{"compound": "NbAs2", "space_group": "#12", "system": "ε_[100] = +0.5%, uniaxial", "method": "PET-OMat-S+D3(BJ) (machine-learned potential)", "E(ε) − E(0) [meV per atom]": 0.334, "uniaxial stress (tension positive) [GPa]": 1.188}
{"compound": "ordered PbZr0.5Ti0.5O3", "space_group": "#225", "method": "PBE+U", "m_e* [m₀]": 0.27}
{"compound": "NbIrAl2", "space_group": "#119", "method": "DFT-r2SCAN", "DOS within ~0.2 eV of E_F [states/eV per atom]": 0.567, "average v_F [10⁵ m/s]": 3.544}
{"compound": "Ag2CuSn", "space_group": "Pm", "system": "-1.2% biaxial strain in the (001) plane", "method": "DFT-PBEsol", "DOS within ~0.2 eV of E_F [states/eV per atom]": 0.259, "mean in-plane stress (negative in compression) [GPa]": -1.202}
{"compound": "Hf2ZrS3Se3", "system": "free-standing 2D crystal, +2% uniaxial strain along the shortest lattice vector", "method": "DFT-PBE", "E_vac − E_VBM [eV]": 5.86}
{"compound": "In2GaP3", "space_group": "#8", "system": "Cm-ordered", "method": "WC", "m_e* [m₀]": 0.08}
{"compound": "FePdNi6", "space_group": "#123", "system": "ε_biax = +1.5% in the (001) plane", "method": "DFT-PBEsol", "atomic volume [Å³/atom]": 11.2}
{"compound": "ordered Na0.5Li0.5I3O8", "space_group": "#81", "method": "DFT-PBE", "calculated smallest valence-to-conduction band gap at the same k-point [eV]": 3.124}